Simulation summary

| crystal | symmetry | case | experimental value | theory | remark | result |
|---|---|---|---|---|---|---|
| ZnTe | F-43m | -2.4% uniaxial strain along [110] | unstrained ZnTe (F-43m): band gap = 2.26 eV (298 K) | RS-DDH | - | calculated lowest direct bandgap 1.958 eV |
| Mg$_2$CdO$_3$ | P-3m1 | pressure: 2 GPa | - | r²SCAN | - | calculated lowest direct bandgap 2.889 eV |
| Cd$_2$Zn$_3$S$_3$Se$_2$ | R3m | - | - | vdW-DF3-opt2 | - | calculated lowest direct bandgap 0.473 eV |
| CaHfO$_3$ | R3c | - | - | LMBJ | - | calculated lowest direct bandgap 6.699 eV |
| CdS | R3m | - | CdS (P63mc): band gap = 2.42 eV (bulk) | LDA | - | calculated lowest direct bandgap 0.903 eV |
| CaAl$_2$C$_2$ | P-3m1 | biaxial ε$_∥$ = -1.2%, (0001) plane | - | HSE06 | - | calculated lowest direct bandgap 2.806 eV |
| Ge$_2$C$_3$ | C2/m | - | - | HSE06 | doubtful: two programs disagree under PBEsol | calculated lowest direct bandgap 1.529 eV |
| Ca$_4$As$_2$BrI | R-3m | in the unit cell of Sr$_4$As$_2$BrI | - | mBEEF | - | calculated lowest direct bandgap 2.408 eV |
| Cs$_2$MgH$_4$ | I4/mmm | biaxial ε$_∥$ = -2.4%, (100) plane | - | HSE06 | - | calculated lowest direct bandgap 4.243 eV |
| Sc$_4$La$_3$BiO$_{12}$ | P1 | - | - | r²SCAN | - | calculated lowest direct bandgap 3.896 eV |
| CdO | I4/m | uniaxial strain ε = +2.4% along [100] | unstrained CdO (rocksalt, Fm-3m): smallest direct gap = 2.3 eV (optical band gap) | PBEsol | - | calculated lowest direct bandgap 0.210 eV |
| Cs$_4$Sn$_3$PbSb$_4$ | P3m1 | biaxial ε$_∥$ = -0.8%, (10-10) plane | - | HSE06 | - | calculated lowest direct bandgap 0.632 eV; elastic strain energy 0.619 meV per atom; average in-plane normal stress (+ tensile, − compressive) -0.297 GPa |
| LiCdTeI | R3m | - | - | PBEsol+D3(BJ) | - | calculated lowest direct bandgap 1.514 eV |
| Rb$_3$RhH$_6$ | Fm-3m | uniaxial strain ε = -2.4% along [110] | - | WC | - | calculated lowest direct bandgap 3.021 eV |
| Mg$_2$SrO$_3$ | P-3m1 | - | - | mBEEF | - | calculated lowest direct bandgap 4.404 eV |
| Sc$_2$AlN$_3$ | Immm | pressure: 4 GPa | - | SCAN0 | - | calculated lowest direct bandgap 3.850 eV |
| YAlN2 | P3m1 | -1.5% uniaxial strain along [1-100] | - | PBEsol | - | calculated lowest direct bandgap 2.499 eV |
| PdTl$_2$F$_6$ | Fm-3m | - | - | HSE06 | - | calculated lowest direct bandgap 2.983 eV |
| NaLaHfO$_4$ | P4/nmm | - | - | HSE06 | - | calculated lowest direct bandgap 5.012 eV |
| alpha-BaZrP2O8 | C2/m | - | - | HSE06 | - | calculated lowest direct bandgap 6.229 eV |
| delafossite CuAlO2 | R-3m | +1.6% uniaxial strain along [11-20], other dimensions held | - | HSE06 | - | calculated lowest direct bandgap 4.016 eV |
| zinc-blende ZnSe | F-43m | uniaxial strain ε = -3% along [001] | unstrained ZnSe (F-43m): band gap = 2.7 eV (bulk) | GW (G0W0@HSE06) | - | calculated lowest direct bandgap 2.849 eV |
| Cs$_2$K$_2$ZnAs$_2$ | R-3m | in the unit cell of Cs$_2$K$_2$ZnSb$_2$ | - | HSE06 | - | calculated lowest direct bandgap 1.092 eV |
| Zn2GeSiN4 | I-4 | - | - | mBJ | - | calculated lowest direct bandgap 3.584 eV |
| SrPbCdO$_2$ICl | Cm | - | - | HISS+SOC | - | calculated lowest direct bandgap 4.023 eV |
| Fr$_2$RhF$_5$ | P4/mmm | biaxial ε$_∥$ = -1%, (001) plane | - | r²SCAN-L | - | calculated lowest direct bandgap 0.487 eV |
| CdTlAs3O6 | R3 | - | - | MGGAC | - | calculated lowest direct bandgap 3.851 eV |
| In$_2$Al$_2$As$_3$Sb | Cm | - | - | HLE17 | - | calculated lowest direct bandgap 0.587 eV |
| C$_3$S$_2$ | Cmce | pressure: 1 GPa | - | r²SCANh | - | calculated lowest direct bandgap 2.531 eV |
| GaAl3N3P | Amm2 | - | - | HSE06 | - | calculated lowest direct bandgap 0.319 eV; m$_h$* (harmonic average over directions) 0.328 m₀; Voigt–Reuss–Hill shear modulus 90.82 GPa; VRH Young's modulus 228.7 GPa; Poisson's ratio from the Hill-averaged bulk and shear moduli 0.259; Vickers hardness (empirical model) 13.71 GPa |
| Zn$_2$ZrTiO$_6$ | R3 | - | - | PBE0+SOC | - | calculated lowest direct bandgap 5.788 eV; Voigt–Reuss–Hill shear modulus 82.23 GPa; VRH Young's modulus 217.0 GPa; elastic modulus C$_{11}$ 335.6 GPa; elastic modulus C$_{12}$ 166.9 GPa; elastic modulus C$_{13}$ 131.5 GPa |
| Ca$_2$Al$_2$Se$_5$ | P-3m1 | +1.5% biaxial strain in (0001), no Poisson relaxation | - | HSE06+D3 | - | calculated lowest direct bandgap 1.586 eV; elastic strain energy 3.730 meV per atom; average in-plane normal stress (+ tensile, − compressive) 1.522 GPa |